* LaLi2NaP2 (space group P-3m1): LDA elastic Debye temperature θD 453.5 K
* Lu2HfO5 (space group C2/c): PBEsol elastic Debye temperature θD 373.3 K
* ordered Cd0.25Zn0.75Se0.25Te0.75 (space group R3m): PBEsol elastic Debye temperature θD 211.8 K
* Ba3ZrSnPbO9 (space group P3m1): PBEsol elastic Debye temperature θD 459.0 K
* zinc hexafluorostannate (space group P312): vdW-DF2 elastic Debye temperature θD 332.0 K
* ClK2ORb (space group P4/mbm): r2SCAN elastic Debye temperature θD 232.8 K
* LaYCuZn (space group F-43m): PBEsol elastic Debye temperature θD 239.4 K
* GaTiZn2 (space group P4/mmm): vdW-DF2 elastic Debye temperature θD 358.1 K
* Na2PbSnCl6 (space group R3): PBEsol elastic Debye temperature θD 145.0 K
* CuMo4Pt3 (space group Amm2): PBEsol elastic Debye temperature θD 400.4 K
* NbTiZn2 (space group P4/mmm): HSE06 elastic Debye temperature θD 412.7 K
* TiPtRu2 (space group P4/mmm): HSE06 elastic Debye temperature θD 465.9 K